Tl2ErYS4 in P2/m
functional: DFT-HSE06
remark: 4f levels left out
calculated energy band gap: 1.95 eV

La2CuGe2 in C2/m
functional: DFT-r2SCAN
calculated energy band gap: 0.00 eV

As1 Te3 Ti3 in #176
functional: DFT-HSE06
calculated energy band gap: 0.00 eV

Pr2MoB2O9 in P-1
functional: DFT-HSE06
remark: 4f levels left out
calculated energy band gap: 4.74 eV

CoS in P63/m
functional: DFT-HSE06
calculated energy band gap: 1.55 eV

Cl2 Cu3 Se1 in #9
functional: DFT-HSE06
calculated energy band gap: 0.00 eV

Bi1 O6 W1 Y1 in #163
functional: DFT-HSE06
calculated energy band gap: 2.60 eV
experimental value: Bi1 O6 W1 Y1 (phase not stated): band gap = 2.71 eV

Cr1 Ga3 Ge2 Sc3 in #189
functional: DFT-r2SCAN
calculated energy band gap: 0.00 eV

Ag1 Ba2 Np1 S5 in #36
functional: r²SCAN+rVV10
calculated energy band gap: 0.57 eV

Cs2 Ga1 H6 Mn1 in #164
functional: DFT-HSE06
calculated energy band gap: 3.00 eV

Cr5 P3 in #193
functional: DFT-r2SCAN
calculated energy band gap: 0.00 eV

La2Au6Ge3 in P-62m
functional: DFT-HSE06
calculated energy band gap: 0.00 eV

Rb2KDyF6 in P21/c
functional: DFT-HSE06
remark: 4f levels left out
calculated energy band gap: 8.61 eV

Co1 P1 Pt1 in #216
functional: DFT-r2SCAN
calculated energy band gap: 0.00 eV

N6 Np2 Ra3 in #139
functional: DFT-HSE06
calculated energy band gap: 0.00 eV

In1 La5 Mg2 in #139
functional: DFT-r2SCAN
calculated energy band gap: 0.00 eV